We ran r2SCAN+rVV10 on CuKSe [Pnma] and found that its shear elastic modulus is 13 GPa and its Young's modulus is 33 GPa. We ran DFT-HSE06 on Ta$_{2}$Cd$_{2}$NaN$_{5}$ [Cmc2$_{1}$] and found that its calculated smallest direct gap is 2.95 eV and its calculated band-gap energy (incl. SOC) is 2.85 eV. When the (10-11) surface of CaLaO2 [R-3m] is calculated with DFT-r2SCAN, the surface energy σ is 0.99 J m⁻². We ran r2SCAN+rVV10 on ordered In0.5Ga0.25Al0.25N [R3m] and found that its formation enthalpy is -0.56 eV per atom. We ran DFT-HSE06 on Tm3GaO6 [Cmc21] (remark: 4f levels left out) and found that its calculated E$_{gap}$ is 5.31 eV. We ran DFT-r2SCAN on a HfNb$_{4}$C$_{3}$NH(010) slab [Cm] and found that its ΔE$_{ads}$ of undissociated NH$_{3}$ at the r²SCAN level is -0.97 eV. When InGa$_{3}$B$_{4}$O$_{12}$ [P2$_{1}$/c] is calculated with r2SCAN+rVV10, the m$_{e}$* is 0.53 m0. We ran DFT-HSE06 on MoTl$_{2}$O$_{4}$ [Fd$\bar{3}$m] and found that its calculated E$_{gap}$ is 2.56 eV. We ran HSE06+D3 on Al2GeSe2 [P-3m1] and found that its calculated smallest direct gap is 1.54 eV, its calculated band-gap energy (incl. SOC) is 0.73 eV, its calculated density is 4.00 g/cm³ and its ΔE vs. competing phases is 37 meV atom⁻¹. We ran r2SCAN+U on SnTi$_{3}$Mn$_{2}$O$_{12}$ [P$\bar{4}$2$_{1}$m] and found that its shear elastic modulus is 117 GPa and its Young's modulus is 300 GPa. We ran DFT-HSE06 on RhZn$_{2}$CuO$_{4}$ [P$\bar{3}$m1] and found that its calculated E$_{gap}$ is 2.57 eV. When a GaN(110) slab [Pm$\bar{3}$n] is calculated with DFT-r2SCAN, the VBM depth below vacuum is 5.75 eV. Experimentally, GaN (P63mc) has an ionisation energy of 7.5 eV (p-type; sum of electron affinity and band gap). When V$_{2}$TiO$_{7}$ [C2] is calculated with r2SCAN, harmonic, the lowest optical phonon frequency ω$_{opt}$(Γ) in r2SCAN (< 0 if imaginary) is 104 cm-1, the maximum Γ-point phonon frequency ω$_{max}$ (r²SCAN, no non-analytic term correction) is 979 cm-1, the r2SCAN minimum phonon frequency ω$_{min}$ over cell-doubling modes (< 0 if imaginary) is 50 cm-1, the r2SCAN imaginary soft-mode frequency (most negative value, 0 if none) is 0 cm-1, the highest phonon frequency calculated with r2SCAN is 1021 cm-1 and the mean vibrational frequency from the r²SCAN functional is 406 cm-1. When a Be$_{2}$SiS$_{2}$Br$_{4}$(130) slab [Ibam] is calculated with DFT-r2SCAN, the VBM depth below vacuum is 6.57 eV. We ran DFT-PBEsol on Hf3Zr2TiC4N2 [P21/m] and found that its formation enthalpy is -1.29 eV per atom. When the (001) surface of Ca3Pb2SnTe6 [C2/m] is calculated with r2SCAN+rVV10, the surface energy σ is 0.47 J m⁻².